orthorhombic RhTiP (Pnma)
functional: r²SCAN
ρλ product along the least favorable axis: 110 ×10⁻¹⁶ Ω m²